Crystal, Space group, Case, Theory, Result
RbSnInBr₄Cl₂, "C2, monoclinic", -0.8% biaxial strain in the (001) plane, DFT (PBEsol), E_strain 0.331 meV per atom; mean biaxial stress (tension positive) -0.182 GPa
HfZr₂C₃, "P3m1, trigonal", +1.6% biaxial strain in the (0001) plane, hybrid DFT (HSE06), lattice parameter along the a axis 3.634 angstrom; c lattice constant 8.628 angstrom; ρ 6.678 g cm⁻³; avg. NN distance rNN 2.185 angstrom; smallest first-neighbour distance of carbon 2.173 angstrom; longest C bond length in the first coordination shell 2.211 angstrom
BaAg₄As₂, "R3̄m, rhombohedral", -, PET-OMat-S (machine-learned potential), V/N 23 A^3/atom
AlB₄N₅, "I4̄, tetragonal", "+4.5% biaxial strain in the (001) plane, other dimensions held", PET-MAD-S 1.6 (machine-learned potential), E_strain 60.34 meV per atom; mean biaxial stress (tension positive) 29.22 GPa